compound; system; method; remark; ⁷¹Ga quadrupolar coupling constant C_Q [MHz]
amorphous InGaZnO4 generated with a cooling rate of 3 K/ps; "Ga atom (bonded to 4 O; 2.83 Å from the defect) at interstitial H (charge -1; as H on metal; nearest metals In at 1.8 Å, Ga at 2.1 Å, Ga at 2.6 Å, Ga at 2.8 Å and Ga at 2.8 Å)"; LAK on r2SCAN geometries; "such values missed their lab check; a learned potential made the glass; usually not the lowest form at this charge; includes a lasting rearrangement of the glass; the sign means little, as η is near 1"; -10.1